{"compound": "freestanding Hf0.5Zr0.5O2 membrane with (011) faces and 8 cation layers, derived from the monoclinic P21/c polymorph", "system": "clean slab, biaxial strain ε = -1.5%, Hf planes alternating with Zr planes", "method": "r2SCAN on r2SCAN+rVV10 geometries", "remark": "not checked against measurements", "surface energy γ (mean of both faces, relative to the equally strained crystal) [J/m2]": 1.68, "ΔE vs. unstrained bulk m-phase (P21/c) [meV per cation]": 501.2, "parent-crystal energy at the film's strain, referenced to the bulk monoclinic P21/c phase at zero strain [meV per cation]": 23.4, "magnitude of the vacuum-level step across the film [eV]": 0.13}
{"compound": "Ni2Si", "space_group": "Pnma", "system": "(011) surface, outer planes as cut: Ni2/Ni2/Ni2/Si2 at depths of 0.0/0.3/1.2/1.4 Å, axes: 5.0 × 3.7 × 7.0 Å", "method": "RPBE//rev-vdW-DF2", "remark": "not checked against measurements", "surface energy γ (at mid-range chemical potentials) [J/m2]": 2.07}
{"compound": "a free-standing (201) film of 5 cation layers cut from antipolar orthorhombic (Pbca) ZrO2", "system": "indexed on a 10.1 × 5.3 × 5.1 Å cell, bare", "method": "r2SCAN+rVV10", "remark": "not checked against measurements; it may have no barrier to the lower form; only metastable", "surface energy γ (mean of both faces) [J/m2]": 1.78, "excess energy over the monoclinic bulk crystal (space group P21/c) [meV per cation]": 857.4, "energy relative to the most stable structure found for this film [meV per cation]": 14, "magnitude of the vacuum-level step across the film [eV]": 0.28}
{"compound": "freestanding HfO2 membrane with (110) faces and 8 cation layers, derived from the monoclinic P21/c polymorph", "system": "HF coverage of 3 per 38 Å² on each side", "method": "PBEsol on r2SCAN+rVV10 geometries", "remark": "not checked against measurements", "surface energy γ (mean of both faces, relative to the crystal and free HF at 0 K) [J/m2]": -0.90, "energy with respect to the bulk monoclinic (P21/c) phase and isolated HF at 0 K [meV per cation]": -266.1, "mean HF uptake energy per molecule, relative to the adsorbate-free film (negative if downhill) [eV]": -1.915}
{"compound": "a free-standing (0001) film of 8 cation layers cut from α (corundum, R-3c) Al2O3", "system": "indexed on a 4.8 × 4.8 × 13.0 Å cell, bare", "method": "PBEsol on r2SCAN+rVV10 geometries", "remark": "not checked against measurements", "surface energy γ (mean of both faces) [J/m2]": 1.85, "energy relative to the bulk α (corundum, R-3c) phase [meV per cation]": 282.4, "magnitude of the vacuum-level step across the film [eV]": 0.00}
{"compound": "(001) titanium trialuminide surface", "space_group": "I4/mmm", "system": "outer planes as cut: Al2/AlTi/Al2/AlTi at depths of 0.0/2.2/4.3/6.5 Å, axes: 3.8 × 3.8 × 8.6 Å", "method": "r2SCAN+rVV10//rev-vdW-DF2", "remark": "not checked against measurements", "surface energy γ (at mid-range chemical potentials) [J/m2]": 1.65}
{"compound": "isolated MgO(110) slab of 10 cation planes built from the B1 (Fm-3m) phase", "system": "2×2 cell, with 1 × (3 O replaced by 2 N) on each face per 50 Å² cell", "method": "PBEsol on r2SCAN+rVV10 geometries", "remark": "not checked against measurements", "surface energy γ (mean of both faces, relative to the crystal and free NH3 and H2O at 0 K) [J/m2]": 4.73, "energy relative to the bulk rock salt (Fm-3m) phase and free NH3 and H2O at 0 K [meV per cation]": 731.3, "E_sub per 2 N replacing 3 O (bare film reference, NH3 source, H2O by-product, negative if favorable) [eV]": 7.308, "magnitude of the vacuum-level step across the film [eV]": 0.01}
{"compound": "titanium mononitride", "space_group": "Fm-3m", "system": "(9 -1 1)-oriented surface, unreconstructed, vicinal to (100), second most stable step-edge termination (PBEsol, mid-range chemical potentials), lowest-coordinated atom 3-fold Ti, deficit of 0.5 N atoms per period relative to bulk plus terraces", "method": "LDA on rescaled PBEsol geometries", "remark": "not checked against measurements", "surface energy γ (chemical potentials midway between the pure elements' limits) [J/m2]": 2.26}
{"compound": "free-standing (110) film of 8 cation layers cut from zinc blende (F-43m) AlN", "system": "indices in the a, b, c = 4.4, 4.4, 4.4 Å setting, adsorbate-free", "method": "HSE06 on r2SCAN+rVV10 geometries", "remark": "not checked against measurements", "surface energy γ (mean of both faces) [J/m2]": 2.45, "energy difference ΔE relative to the bulk P63mc wurtzite polymorph [meV per cation]": 566.8, "energy of the crystal that it was cut from relative to the bulk wurtzite (P63mc) phase [meV per cation]": 51.5, "magnitude of the vacuum-level step across the film [eV]": 0.00}
{"compound": "free-standing wurtzite (P6_3mc) ZnO(10-10) slab with 5 cation layers", "system": "no adsorbates", "method": "one-shot HSE06 on r2SCAN+rVV10 orbitals and geometries", "remark": "not checked against measurements", "surface energy γ (mean of both faces) [J/m2]": 1.01, "energy difference ΔE relative to the bulk P63mc wurtzite polymorph [meV per cation]": 211.9}
{"compound": "NiSi", "space_group": "Pnma", "system": "(201) surface, outer planes as cut: Si/Si/Ni/Si at depths of 0.0/0.3/0.6/0.8 Å, axes: 5.2 × 3.4 × 5.6 Å", "method": "rev-vdW-DF2", "remark": "not checked against measurements", "surface energy γ (at mid-range chemical potentials) [J/m2]": 2.15, "surface energy γ (Si-poor limit) [J/m2]": 2.22, "surface energy γ (Si-rich limit) [J/m2]": 2.08}
{"compound": "freestanding Ga2O3 membrane with (010) faces and 10 cation layers, taken from the β polymorph (C2/m)", "system": "indices in the a, b, c = 12.2, 3.0, 5.8 Å setting, adsorbate-free", "method": "LDA on r2SCAN+rVV10 geometries", "remark": "not checked against measurements", "surface energy γ (mean of both faces) [J/m2]": 1.62, "energy relative to the bulk β (C2/m) phase [meV per cation]": 349.1, "magnitude of the vacuum-level step across the film [eV]": 0.00}